* monoclinic HfO2, Nb-S pair (Nb_Hf–S_O), global-minimum configuration found for each charge state: r2SCAN (remark: the supercell may bias an open shell's anisotropy; not checked against measurements) lowest principal value of the elastic dipole (positive if it expands the crystal) (charge -1, Fermi level at the valence band top) -1.2 eV, middle principal value of the elastic dipole (positive if it expands the crystal) (charge -1, Fermi level at the valence band top) 9.5 eV, highest principal value of the elastic dipole (positive if it expands the crystal) (charge -1, Fermi level at the valence band top) 21.6 eV
* α-Al2O3 (space group R-3c), La-vacancy pair (La_Al–v_O), global-minimum configuration found for each charge state: HSE06 (remark: the supercell may bias an open shell's anisotropy; not checked against measurements) lowest principal value of the elastic dipole (positive if it expands the crystal) (charge +1, Fermi level at the valence band top) 19.9 eV, middle principal value of the elastic dipole (positive if it expands the crystal) (charge +1, Fermi level at the valence band top) 20.9 eV, highest principal value of the elastic dipole (positive if it expands the crystal) (charge +1, Fermi level at the valence band top) 26.4 eV
* wurtzite GaN (space group P63mc), Sc on Ga's site next to interstitial N, in its lowest form at each charge: HSE06 (remark: not checked against measurements) lowest principal value of the elastic dipole (positive if it expands the crystal) (charge -1, Fermi level at the valence band top) 14.0 eV, middle principal value of the elastic dipole (positive if it expands the crystal) (charge -1, Fermi level at the valence band top) 17.5 eV, highest principal value of the elastic dipole (positive if it expands the crystal) (charge -1, Fermi level at the valence band top) 29.6 eV
* 4H-SiC, C-C pair (C_Si–C_Si), global-minimum configuration found for each charge state: r2SCAN (remark: not checked against measurements) lowest principal value of the elastic dipole (positive if it expands the crystal) (charge +2, Fermi level at the valence band top) -31.4 eV, middle principal value of the elastic dipole (positive if it expands the crystal) (charge +2, Fermi level at the valence band top) -22.1 eV, highest principal value of the elastic dipole (positive if it expands the crystal) (charge +2, Fermi level at the valence band top) -8.6 eV
* diamond cubic Si (space group Fd-3m), N on Si's site next to S on Si's site, in its lowest form at each charge: r2SCAN lowest principal value of the elastic dipole (positive if it expands the crystal) (charge +1, Fermi level at the valence band top) -20.9 eV, middle principal value of the elastic dipole (positive if it expands the crystal) (charge +1, Fermi level at the valence band top) -20.9 eV, highest principal value of the elastic dipole (positive if it expands the crystal) (charge +1, Fermi level at the valence band top) 4.3 eV
* rutile GeO2 (space group P42/mnm), Tc on Ge's site, in its lowest form at each charge: HSE06 (remark: the supercell may bias an open shell's anisotropy; not checked against measurements) lowest principal value of the elastic dipole (positive if it expands the crystal) (charge +2, Fermi level at the valence band top) 3.3 eV, middle principal value of the elastic dipole (positive if it expands the crystal) (charge +2, Fermi level at the valence band top) 10.9 eV, highest principal value of the elastic dipole (positive if it expands the crystal) (charge +2, Fermi level at the valence band top) 11.2 eV
* cubic Y2O3 (space group Ia-3), F-vacancy pair (F_O–v_O), in the lowest-energy configuration along its migration path: r2SCAN (remark: the pair may not be bound; a rival form or path lies close; not checked against measurements) lowest principal value of the elastic dipole (positive if it expands the crystal) (charge +3, Fermi level at the valence band top) 1.8 eV, middle principal value of the elastic dipole (positive if it expands the crystal) (charge +3, Fermi level at the valence band top) 5.5 eV, highest principal value of the elastic dipole (positive if it expands the crystal) (charge +3, Fermi level at the valence band top) 7.0 eV
* α-quartz SiO2 (space group P3_221), Hf-K pair (Hf_Si–K_i), global-minimum configuration found for each charge state: r2SCAN (remark: depends on the cell's size; not checked against measurements) lowest principal value of the elastic dipole (positive if it expands the crystal) (charge +1, Fermi level at the valence band top) 4.7 eV, middle principal value of the elastic dipole (positive if it expands the crystal) (charge +1, Fermi level at the valence band top) 11.0 eV, highest principal value of the elastic dipole (positive if it expands the crystal) (charge +1, Fermi level at the valence band top) 20.2 eV
* wurtzite AlN (space group P6_3mc), Hf-Zr pair (Hf_Al–Zr_Al), global-minimum configuration found for each charge state: DD-r²SCAN (remark: not checked against measurements) lowest principal value of the elastic dipole (positive if it expands the crystal) (charge +1, Fermi level at the valence band top) 21.6 eV, middle principal value of the elastic dipole (positive if it expands the crystal) (charge +1, Fermi level at the valence band top) 25.5 eV, highest principal value of the elastic dipole (positive if it expands the crystal) (charge +1, Fermi level at the valence band top) 26.3 eV
* rhombohedral LaAlO3, interstitial Pd, in the lowest-energy configuration along its migration path: HSE06 (remark: rough, as the host's stress is far from linear; depends on the cell's size; not checked against measurements) lowest principal value of the elastic dipole (positive if it expands the crystal) (charge +2, Fermi level at the valence band top) 18.6 eV, middle principal value of the elastic dipole (positive if it expands the crystal) (charge +2, Fermi level at the valence band top) 22.5 eV, highest principal value of the elastic dipole (positive if it expands the crystal) (charge +2, Fermi level at the valence band top) 39.4 eV